According to LDA on r²SCAN+rVV10 geometries, a shorted Hf₀.₅Zr₀.₅O₂-based FeCAP (Pca21 phase, (111) orientation) with Ir(111) electrodes (6 cation layers thick, ordered alloy, fcc Ir strained to match the film, abrupt interfaces, single domain, polarization relative to cubic fluorite) (remark: not checked against measurements) has an out-of-plane electric field in the film (negative if it opposes the polarization) of 0.8 MV/cm. At the ωB97M-V//ωB97X-D3(BJ) level, gaseous YCp (name: (cyclopentadienyl)yttrium) (remark: a ground state's spin is unsure) shows a ground-state spin multiplicity of 1.